Relaxed structures from a DFT study of Mo on Hf's site in a stack of monoclinic HfO2(010) between Mo(110) electrodes

They can include metastable forms and reference structures, such as a clean host or a free molecule. Learned potentials proposed many of the starting structures, and made any amorphous part.

A periodic cell (Hf55Mo76O112, net moment 2 μB), relaxed in r2SCAN:
243
Lattice="10.59 0 0 -1.6816 10.0883 0 0.6864 0.2743 29.7696" pbc="T T T"
Mo 1.235 3.591 0.02
Mo 6.809 7.619 0.015
Mo 9.14 2.897 0.057
Mo 1.399 6.311 0.111
Mo 1.688 8.895 0.066
Mo 9 0.204 0.162
Mo 6.683 5.01 0.156
Mo 4.957 0.584 2.133
Mo 5.166 3.264 2.15
Mo 2.733 5.292 2.147
Mo 7.611 1.234 2.166
Mo -0.202 1.918 2.233
Mo 2.462 2.596 2.19
Mo 7.915 3.956 2.18
Mo -0.031 4.6 2.199
Mo 5.4 5.939 2.179
Mo 8.157 6.677 2.204
Mo 0.253 7.262 2.197
Mo 3.018 7.983 2.152
Mo 5.701 8.648 2.167
Mo 8.442 9.339 2.202
Mo 0.543 9.992 2.177
Mo 8.863 0.239 4.413
Mo 0.991 0.912 4.397
Mo 3.703 1.592 4.369
Mo 6.414 2.268 4.372
Mo 9.113 2.933 4.407
Mo 1.246 3.604 4.389
Mo 3.954 4.28 4.37
Mo 6.661 4.96 4.401
Mo 9.378 5.615 4.425
Mo 1.492 6.275 4.38
Mo 4.216 6.968 4.38
Mo 6.934 7.637 4.381
Mo -0.954 8.314 4.432
Mo 1.765 8.98 4.36
Mo 4.469 9.658 4.394
Mo 2.961 7.95 6.535
Mo 4.94 0.553 6.575
Mo 7.651 1.259 6.583
Mo 10.351 1.91 6.629
Mo 2.519 2.612 6.572
Mo 5.194 3.275 6.593
Mo 7.899 3.95 6.634
Mo 0.014 4.62 6.617
Mo 2.714 5.284 6.574
Mo 5.458 5.977 6.611
Mo 0.285 7.322 6.605
Mo 5.686 8.647 6.636
Mo 8.398 9.314 6.64
Mo 0.547 10.018 6.605
Mo 8.121 6.627 6.689
Mo 1.097 0.916 8.687
Mo 6.361 2.244 8.681
Mo 9.16 2.862 8.743
Mo 4.03 7.025 8.652
Mo 1.777 8.964 8.695
Mo 8.768 0.197 8.809
Mo 3.797 1.667 8.847
Mo 1.381 3.546 8.753
Mo 3.922 4.339 8.807
Mo 9.496 5.611 8.759
Mo -0.945 8.319 8.811
Mo 4.538 9.707 8.775
Mo 6.448 5.033 8.89
Mo 1.41 6.179 8.929
Mo 7.022 7.632 8.926
O 3.478 8.565 10.269
O 6.818 3.485 10.373
O 9.42 4.215 10.376
O 0.462 9.175 10.38
O 9.053 1.476 10.529
O 6.722 6.269 10.681
O 3.574 1.447 10.844
O 1.465 6.467 10.975
Hf 0.024 2.653 11.31
Hf 5.033 7.428 11.259
Hf 5.229 2.557 11.4
Hf -0.301 7.416 11.395
Hf 2.67 4.932 11.609
Hf 7.91 4.762 11.722
Hf 2.109 9.738 11.727
Hf 7.46 9.906 11.782
O 0.271 0.843 12.284
O 5.539 0.756 12.291
O 4.434 5.864 12.322
O 9.655 5.849 12.442
O 1.348 3.551 12.632
O 6.042 8.534 12.666
O 3.976 3.471 12.821
O 8.675 8.48 12.791
O 9.274 3.406 12.859
O 6.604 3.478 12.855
O 3.367 8.432 12.941
O 0.743 8.478 12.854
O 8.14 0.843 13.229
O 2.896 0.79 13.299
O 7.155 5.882 13.284
O 1.969 5.827 13.408
Hf 0.156 4.867 13.904
Hf 5.394 4.871 13.911
Hf 4.702 9.848 13.873
Hf -0.548 9.867 13.878
Hf 2.769 2.563 14.307
Hf 8.036 2.587 14.331
Hf 7.301 7.615 14.309
Hf 2.021 7.612 14.365
O 6.288 1.522 14.937
O 0.998 1.553 14.901
O 5.434 6.648 14.923
O 0.154 6.611 14.958
O 8.702 9.019 15.336
O 1.529 3.954 15.438
O 4.173 3.97 15.363
O 9.476 3.979 15.365
O 3.415 9.036 15.416
O 6.067 9.01 15.403
O 6.81 3.983 15.468
O 0.75 9.021 15.47
O 8.95 1.549 15.842
O 3.651 1.564 15.862
O 2.82 6.616 15.945
O 8.115 6.596 15.852
Hf 0.125 2.587 16.467
Hf 5.427 2.567 16.491
Hf -0.684 7.636 16.49
Hf 4.61 7.635 16.508
Hf 2.84 4.828 16.924
Hf 8.133 4.836 16.916
Hf 2.041 9.896 16.937
Hf 7.315 9.879 16.89
O 10.739 0.834 17.54
O 4.634 5.858 17.539
O 9.911 5.871 17.546
O 5.455 0.844 17.577
O 1.417 3.452 17.949
O 6.715 3.443 17.962
O 9.359 3.434 18.019
O 4.068 3.452 18.044
O 0.618 8.489 17.966
O 5.9 8.489 17.952
O 8.536 8.492 18.018
O 3.298 8.524 18.09
O 2.8 0.839 18.44
O 8.041 0.806 18.407
O 7.262 5.873 18.442
O 1.989 5.873 18.467
Hf 0.205 4.85 19.072
Hf 5.494 4.839 19.076
Hf -0.632 9.887 19.066
Mo 4.695 9.872 19.071
Hf 2.783 2.585 19.513
Hf 8.072 2.574 19.487
Hf 1.953 7.636 19.521
Hf 7.232 7.627 19.499
O 6.312 1.491 20.137
O 1.022 1.55 20.124
O 0.178 6.602 20.134
O 5.471 6.588 20.145
O 9.5 3.977 20.517
O 8.652 9.009 20.516
O 6.862 3.94 20.616
O 1.569 3.982 20.629
O 4.217 3.977 20.561
O 0.71 9.022 20.631
O 3.362 9.036 20.551
O 5.994 9.019 20.62
O 8.976 1.536 20.985
O 8.108 6.583 21.027
O 3.658 1.564 21.053
O 2.817 6.601 21.062
Hf 0.149 2.601 21.649
Hf 5.446 2.573 21.658
Hf -0.722 7.631 21.657
Hf 4.581 7.63 21.666
Hf 2.876 4.848 22.12
Hf 8.148 4.831 22.09
Hf 2.005 9.881 22.091
Hf 7.29 9.885 22.069
O 5.454 0.84 22.738
O 10.757 0.821 22.679
O 4.648 5.866 22.737
O 9.926 5.855 22.688
O 6.754 3.44 23.125
O 9.389 3.418 23.132
O 1.475 3.472 23.13
O 0.549 8.511 23.14
O 3.196 8.495 23.229
O 5.837 8.49 23.161
O 8.485 8.476 23.167
O 4.12 3.453 23.252
O 8.099 0.792 23.602
O 2.881 0.788 23.68
O 2.026 5.889 23.687
O 7.295 5.871 23.669
Hf 0.217 4.874 24.23
Hf -0.705 9.902 24.238
Hf 5.538 4.828 24.285
Hf 4.595 9.896 24.261
Hf 2.853 2.564 24.68
Hf 8.171 2.555 24.652
Hf 1.855 7.662 24.705
Hf 7.188 7.656 24.681
O 1.083 1.601 25.167
O 0.094 6.644 25.241
O 5.41 6.592 25.347
O 6.418 1.501 25.359
O 9.529 4.001 25.567
O 8.525 9.067 25.638
O 6.939 3.89 25.78
O 4.314 4.033 25.827
O 3.236 9.06 25.765
O 1.623 3.934 25.894
O 0.565 8.985 25.868
O 5.879 8.986 25.883
O 9.249 1.491 26.086
O 3.884 1.674 26.241
O 2.692 6.655 26.331
O 7.996 6.685 26.302
Hf 4.452 7.661 26.799
Hf 0.35 2.562 26.891
Hf 9.737 7.687 26.863
Hf 5.695 2.566 26.983
Hf 8.296 4.832 27.156
Hf 2.969 4.853 27.196
Hf 1.566 10.142 27.231
Hf 7.001 10.058 27.213
O 1.509 1.023 27.605
O 10.047 5.828 27.623
O 7.212 1.322 27.91
O 9.347 3.261 27.921
O 4.546 5.992 28.05
O 6.652 4.104 28.29
O 8.522 9.061 28.301
O 4.964 0.332 28.385
Mo 1.716 1.284 29.637
Mo 10.069 6.014 29.616
Mo 5.045 9.984 29.556
Mo 7.182 2.491 29.75
Mo 4.583 4.483 29.657
Mo 4.996 7.293 29.71
Mo -0.278 8.573 29.697
Mo 4.349 1.88 29.762

A periodic cell (Hf55Mo76O112, net moment 3 μB), relaxed in r2SCAN:
243
Lattice="10.59 0 0 -1.6816 10.0883 0 0.6864 0.2743 29.7696" pbc="T T T"
Mo 3.664 1.604 -0.001
Mo 1.247 3.59 0.033
Mo 6.807 7.62 0.02
Mo 9.141 2.893 0.06
Mo 1.396 6.313 0.113
Mo 1.683 8.896 0.069
Mo 9.001 0.205 0.166
Mo 6.684 5.01 0.159
Mo 4.955 0.584 2.133
Mo 2.734 5.292 2.148
Mo 7.609 1.235 2.168
Mo -0.203 1.915 2.237
Mo 2.459 2.593 2.193
Mo 5.165 3.263 2.151
Mo 7.914 3.957 2.183
Mo -0.032 4.598 2.2
Mo 5.399 5.938 2.181
Mo 8.157 6.677 2.208
Mo 0.251 7.26 2.2
Mo 3.018 7.982 2.153
Mo 5.701 8.648 2.169
Mo 8.442 9.339 2.204
Mo 0.542 9.989 2.177
Mo 8.861 0.237 4.415
Mo 0.987 0.91 4.399
Mo 3.701 1.59 4.37
Mo 6.411 2.266 4.373
Mo 9.111 2.931 4.409
Mo 1.243 3.603 4.39
Mo 3.949 4.279 4.369
Mo 6.659 4.959 4.402
Mo 9.374 5.612 4.428
Mo 1.49 6.274 4.379
Mo 4.214 6.968 4.379
Mo 6.933 7.636 4.382
Mo -0.956 8.312 4.436
Mo 1.762 8.978 4.359
Mo 4.466 9.656 4.394
Mo 2.96 7.948 6.533
Mo 4.935 0.55 6.575
Mo 7.648 1.258 6.583
Mo 10.346 1.906 6.627
Mo 2.512 2.608 6.572
Mo 5.191 3.273 6.591
Mo 7.896 3.947 6.639
Mo 0.012 4.617 6.616
Mo 2.711 5.282 6.571
Mo 5.455 5.975 6.608
Mo 0.284 7.319 6.604
Mo 5.684 8.645 6.635
Mo 8.396 9.311 6.644
Mo 0.544 10.017 6.609
Mo 8.114 6.62 6.695
Mo 1.102 0.909 8.694
Mo 6.35 2.247 8.681
Mo 9.162 2.854 8.743
Mo 1.368 3.539 8.747
Mo 4.027 7.029 8.65
Mo 1.774 8.952 8.696
Mo 8.763 0.192 8.805
Mo 3.916 4.346 8.79
Mo 9.495 5.611 8.759
Mo -0.946 8.31 8.807
Mo 4.536 9.706 8.77
Mo 3.796 1.672 8.85
Mo 6.412 5.034 8.907
Mo 1.402 6.17 8.934
Mo 7.011 7.63 8.934
O 3.47 8.557 10.247
O 6.804 3.485 10.37
O 9.397 4.215 10.36
O 0.437 9.176 10.362
O 9.056 1.465 10.513
O 6.706 6.27 10.677
O 3.569 1.441 10.837
O 1.459 6.471 10.963
Hf 0.004 2.65 11.33
Hf 5.001 7.43 11.286
Hf 5.228 2.544 11.416
Hf -0.318 7.415 11.412
Hf 2.656 4.927 11.632
Hf 7.898 4.755 11.737
Hf 2.103 9.732 11.733
Hf 7.458 9.9 11.787
O 5.538 0.741 12.276
O 0.269 0.84 12.278
O 4.428 5.845 12.318
O 9.65 5.835 12.43
O 1.338 3.547 12.618
O 6.045 8.526 12.658
O 9.261 3.398 12.846
O 3.964 3.46 12.811
O 0.746 8.469 12.842
O 8.68 8.472 12.772
O 6.595 3.473 12.853
O 3.378 8.409 12.904
O 8.138 0.839 13.213
O 2.905 0.771 13.292
O 7.153 5.878 13.281
O 1.95 5.824 13.379
Hf 0.155 4.861 13.917
Hf 5.395 4.865 13.94
Hf 4.702 9.832 13.879
Hf -0.545 9.854 13.886
Hf 2.782 2.54 14.325
Hf 8.031 2.576 14.341
Hf 7.287 7.606 14.325
Hf 2.026 7.604 14.371
O 1.003 1.543 14.883
O 6.288 1.511 14.923
O 0.155 6.605 14.95
O 5.438 6.645 14.925
O 8.695 9.009 15.319
O 1.528 3.939 15.421
O 4.178 3.942 15.36
O 9.472 3.974 15.356
O 3.406 9.02 15.377
O 6.058 9.017 15.39
O 6.811 3.972 15.466
O 0.75 9.003 15.466
O 8.957 1.543 15.822
O 8.112 6.588 15.848
O 3.654 1.543 15.86
O 2.84 6.543 15.871
Hf 5.427 2.524 16.515
Hf 0.127 2.576 16.465
Hf -0.695 7.636 16.494
Hf 4.584 7.642 16.544
Hf 2.85 4.81 16.921
Hf 8.131 4.832 16.921
Hf 7.303 9.873 16.896
Hf 2.046 9.86 16.966
O 10.769 0.816 17.497
O 4.634 5.838 17.532
O 9.912 5.871 17.535
O 5.466 0.806 17.569
O 1.424 3.429 17.939
O 3.135 8.349 17.942
O 5.915 8.457 17.935
O 4.079 3.431 18.049
O 6.727 3.444 17.966
O 9.376 3.446 18.012
O 0.558 8.494 17.975
O 8.524 8.493 18.012
O 8.154 0.873 18.398
O 7.271 5.868 18.449
O 2.81 0.825 18.459
O 1.983 5.837 18.461
Hf 0.211 4.844 19.06
Hf 5.498 4.836 19.08
Hf -0.648 9.892 19.058
Mo 4.816 9.982 19.161
Hf 2.786 2.575 19.513
Hf 8.088 2.608 19.507
Hf 1.952 7.629 19.487
Hf 7.217 7.635 19.486
O 1.008 1.561 20.112
O 0.169 6.595 20.122
O 5.46 6.596 20.133
O 6.315 1.633 20.167
O 9.5 3.985 20.522
O 3.335 8.995 20.539
O 8.65 9.02 20.513
O 1.564 3.977 20.634
O 4.207 3.989 20.569
O 6.863 4.019 20.639
O 0.698 9.024 20.627
O 6.019 9.007 20.678
O 8.975 1.549 21.013
O 8.108 6.603 21.035
O 3.647 1.576 21.074
O 2.811 6.584 21.057
Hf 0.152 2.604 21.646
Hf -0.716 7.639 21.633
Hf 4.569 7.635 21.649
Hf 5.444 2.611 21.673
Hf 2.873 4.853 22.111
Hf 8.15 4.857 22.089
Hf 2.016 9.873 22.058
Hf 7.301 9.889 22.078
O 5.466 0.842 22.725
O 10.778 0.825 22.679
O 4.649 5.871 22.742
O 9.936 5.869 22.689
O 9.394 3.434 23.14
O 1.475 3.475 23.141
O 6.76 3.454 23.145
O 0.556 8.511 23.138
O 3.198 8.499 23.237
O 5.832 8.491 23.187
O 8.493 8.484 23.179
O 4.115 3.471 23.278
O 8.107 0.794 23.619
O 2.893 0.779 23.691
O 2.025 5.891 23.701
O 7.295 5.885 23.684
Hf 0.215 4.883 24.218
Hf -0.697 9.899 24.227
Hf 4.591 9.904 24.247
Hf 5.534 4.846 24.282
Hf 8.171 2.566 24.639
Hf 2.847 2.555 24.666
Hf 1.853 7.671 24.692
Hf 7.184 7.67 24.678
O 1.076 1.599 25.167
O 0.089 6.651 25.248
O 6.416 1.509 25.36
O 5.407 6.601 25.363
O 9.537 4.004 25.576
O 8.525 9.074 25.65
O 6.946 3.894 25.788
O 3.23 9.07 25.776
O 1.628 3.929 25.912
O 4.331 4.045 25.85
O 0.565 8.988 25.875
O 5.874 8.996 25.899
O 9.247 1.5 26.094
O 3.887 1.686 26.249
O 2.691 6.663 26.336
O 7.993 6.692 26.315
Hf 4.45 7.673 26.798
Hf 0.343 2.56 26.879
Hf 9.738 7.689 26.853
Hf 5.702 2.574 26.967
Hf 8.299 4.834 27.149
Hf 2.976 4.864 27.179
Hf 1.579 10.149 27.217
Hf 7.01 10.061 27.208
O 1.516 1.031 27.607
O 10.047 5.832 27.634
O 7.209 1.317 27.918
O 9.35 3.265 27.931
O 4.539 6.003 28.065
O 6.659 4.105 28.296
O 8.526 9.066 28.314
O 4.962 0.327 28.394
Mo 1.719 1.29 29.633
Mo 10.067 6.016 29.619
Mo 5.046 9.987 29.559
Mo 7.185 2.492 29.749
Mo 4.579 4.484 29.661
Mo 4.996 7.295 29.715
Mo -0.28 8.578 29.704

A periodic cell (Hf55Mo76O112, net moment 3 μB), relaxed in HSE06:
243
Lattice="10.59 0 0 -1.6816 10.0883 0 0.6864 0.2743 29.7696" pbc="T T T"
Mo 3.657 1.606 0.028
Mo 6.48 2.22 0.005
Mo 9.132 2.863 0.074
Mo 1.252 3.568 0.084
Mo 6.805 7.629 0.053
Mo 1.667 8.886 0.116
Mo 9.002 0.206 0.197
Mo 6.68 4.996 0.183
Mo 1.369 6.323 0.165
Mo 4.951 0.573 2.15
Mo 7.598 1.226 2.178
Mo 2.457 2.574 2.212
Mo 5.158 3.252 2.161
Mo 7.912 3.95 2.182
Mo -0.038 4.58 2.214
Mo 2.729 5.285 2.17
Mo 5.396 5.926 2.187
Mo 8.152 6.673 2.224
Mo 0.242 7.239 2.22
Mo 3.018 7.969 2.167
Mo 5.7 8.64 2.186
Mo 8.432 9.335 2.216
Mo 0.537 9.976 2.193
Mo -0.209 1.904 2.255
Mo 8.858 0.224 4.421
Mo 0.986 0.899 4.398
Mo 3.697 1.58 4.375
Mo 6.414 2.257 4.373
Mo 9.104 2.915 4.411
Mo 1.241 3.592 4.396
Mo 3.945 4.265 4.368
Mo 6.655 4.946 4.399
Mo 9.368 5.592 4.427
Mo 1.491 6.258 4.381
Mo 4.213 6.957 4.38
Mo 6.931 7.624 4.376
Mo -0.956 8.304 4.446
Mo 1.759 8.965 4.357
Mo 4.465 9.644 4.4
Mo 2.957 7.931 6.523
Mo 4.94 0.535 6.563
Mo 7.646 1.245 6.579
Mo 10.346 1.891 6.619
Mo 2.514 2.596 6.567
Mo 5.196 3.253 6.584
Mo 7.902 3.929 6.627
Mo 0.014 4.604 6.6
Mo 2.714 5.271 6.557
Mo 5.459 5.958 6.591
Mo 0.284 7.307 6.588
Mo 5.681 8.631 6.622
Mo 8.398 9.303 6.636
Mo 0.548 10.01 6.612
Mo 8.115 6.6 6.684
Mo 4.019 7.021 8.621
Mo 1.135 0.875 8.688
Mo 6.334 2.245 8.66
Mo 9.176 2.838 8.712
Mo 1.373 3.516 8.707
Mo 9.507 5.592 8.727
Mo 1.778 8.92 8.685
Mo 4.525 9.684 8.735
Mo 8.761 0.179 8.764
Mo 3.809 1.667 8.834
Mo 3.918 4.351 8.753
Mo -0.926 8.28 8.757
Mo 6.397 5.02 8.888
Mo 1.396 6.15 8.913
Mo 7.011 7.614 8.88
O 3.485 8.522 10.203
O 6.794 3.492 10.342
O 9.376 4.203 10.326
O 0.4 9.199 10.305
O 9.072 1.456 10.468
O 6.716 6.256 10.626
O 3.569 1.458 10.81
O 1.446 6.468 10.928
Hf 5.044 7.407 11.227
Hf -0.005 2.66 11.3
Hf 5.221 2.558 11.392
Hf -0.313 7.417 11.38
Hf 2.654 4.941 11.612
Hf 7.899 4.753 11.719
Hf 2.097 9.756 11.714
Hf 7.44 9.914 11.771
O 5.514 0.762 12.272
O 0.235 0.864 12.281
O 4.419 5.87 12.307
O 9.642 5.849 12.406
O 1.322 3.569 12.59
O 6.022 8.533 12.634
O 9.248 3.414 12.828
O 3.955 3.48 12.795
O 6.587 3.488 12.835
O 0.728 8.486 12.808
O 8.658 8.497 12.76
O 3.337 8.457 12.906
O 8.115 0.848 13.189
O 7.133 5.894 13.245
O 2.881 0.785 13.262
O 1.93 5.843 13.348
Hf 0.152 4.872 13.9
Hf 5.392 4.877 13.925
Hf 4.689 9.838 13.865
Hf -0.557 9.865 13.869
Hf 2.782 2.544 14.317
Hf 8.025 2.579 14.331
Hf 7.278 7.612 14.313
Hf 2.015 7.616 14.357
O 1.015 1.546 14.886
O 6.296 1.514 14.924
O 0.156 6.61 14.943
O 5.45 6.644 14.928
O 9.473 3.974 15.344
O 8.692 9.009 15.311
O 1.529 3.941 15.405
O 4.181 3.94 15.351
O 3.405 9.02 15.377
O 6.055 9.019 15.377
O 6.814 3.97 15.455
O 0.747 9.005 15.451
O 3.665 1.544 15.843
O 8.966 1.546 15.804
O 2.85 6.545 15.844
O 8.12 6.59 15.827
Hf 5.426 2.525 16.512
Hf 0.124 2.581 16.458
Hf -0.701 7.642 16.485
Hf 4.577 7.647 16.54
Hf 2.85 4.821 16.913
Hf 8.131 4.841 16.913
Hf 7.298 9.883 16.89
Hf 2.046 9.866 16.96
O 10.753 0.828 17.504
O 4.617 5.848 17.541
O 9.897 5.883 17.54
O 5.456 0.812 17.578
O 1.421 3.444 17.933
O 3.121 8.351 17.931
O 5.905 8.475 17.934
O 4.075 3.444 18.046
O 6.723 3.458 17.963
O 9.372 3.461 18.007
O 0.551 8.508 17.97
O 8.516 8.507 18.006
O 2.798 0.834 18.447
O 8.142 0.884 18.389
O 1.969 5.847 18.447
O 7.255 5.88 18.434
Hf 5.499 4.845 19.079
Hf 0.211 4.853 19.057
Hf -0.647 9.901 19.056
Mo 4.825 9.991 19.165
Hf 2.788 2.578 19.513
Hf 8.087 2.612 19.506
Hf 1.953 7.633 19.487
Hf 7.215 7.639 19.484
O 1.023 1.563 20.125
O 0.184 6.596 20.134
O 5.475 6.599 20.146
O 6.33 1.636 20.18
O 9.507 3.984 20.524
O 3.344 8.994 20.54
O 8.655 9.02 20.516
O 1.571 3.975 20.638
O 4.214 3.987 20.574
O 6.868 4.02 20.64
O 0.704 9.021 20.631
O 6.024 9.011 20.679
O 8.991 1.554 21.01
O 2.828 6.585 21.05
O 8.125 6.605 21.026
O 3.666 1.577 21.067
Hf -0.713 7.642 21.638
Hf 0.154 2.607 21.651
Hf 5.448 2.612 21.679
Hf 4.573 7.64 21.654
Hf 2.879 4.861 22.118
Hf 8.154 4.864 22.092
Hf 2.023 9.879 22.063
Hf 7.308 9.898 22.082
O 10.771 0.836 22.698
O 5.461 0.851 22.746
O 9.927 5.881 22.711
O 4.641 5.881 22.759
O 9.396 3.448 23.147
O 1.476 3.487 23.155
O 6.763 3.465 23.154
O 0.56 8.518 23.151
O 3.202 8.513 23.245
O 5.835 8.504 23.199
O 8.496 8.498 23.186
O 4.116 3.482 23.29
O 8.108 0.802 23.625
O 2.884 0.789 23.686
O 2.016 5.901 23.698
O 7.285 5.895 23.678
Hf 0.22 4.89 24.228
Hf -0.688 9.902 24.237
Hf 5.542 4.853 24.291
Hf 4.603 9.911 24.262
Hf 2.854 2.553 24.682
Hf 8.182 2.567 24.653
Hf 1.866 7.675 24.708
Hf 7.193 7.674 24.692
O 1.093 1.594 25.193
O 0.115 6.651 25.28
O 6.446 1.51 25.389
O 5.431 6.6 25.385
O 9.555 3.994 25.591
O 8.546 9.063 25.666
O 6.96 3.898 25.797
O 3.257 9.05 25.789
O 1.649 3.914 25.942
O 4.344 4.041 25.873
O 0.586 8.995 25.894
O 5.891 8.992 25.923
O 9.251 1.499 26.127
O 3.916 1.67 26.251
O 2.728 6.647 26.332
O 8.022 6.683 26.309
Hf 4.468 7.66 26.821
Hf 0.356 2.549 26.905
Hf 9.748 7.688 26.866
Hf 5.716 2.59 26.984
Hf 8.316 4.832 27.166
Hf 2.989 4.863 27.208
Hf 6.994 10.073 27.248
Hf 1.589 10.16 27.248
O 1.534 1.03 27.639
O 10.044 5.84 27.668
O 7.187 1.303 27.962
O 9.384 3.282 27.955
O 4.54 5.995 28.103
O 6.699 4.088 28.311
O 8.513 9.095 28.364
O 4.952 0.294 28.461
Mo 10.052 6.038 29.634
Mo 5.019 9.98 29.594
Mo 1.722 1.289 29.656
Mo 4.548 4.488 29.706
Mo -0.31 8.56 29.722
Mo 4.997 7.291 29.757
